{"compound": "B-Ta2O5", "space_group": "C2/c", "system": "Cr on Ta's site", "method": "DD-RSH-CAM", "distance from the Cr atom to its nearest neighbour, O (charge +1) [Å]": 1.88, "displacement of the Cr atom from the lattice site (charge +1) [Å]": 0.21}